Computed values

compound	space group	theory	remark	highest optical phonon frequency at Γ [cm-1]
HfZrTiPd4As4	Pm, #6	r2SCAN	without LO-TO splitting	282
FeAsP	Pmn21, #31	r2SCAN	without LO-TO splitting	452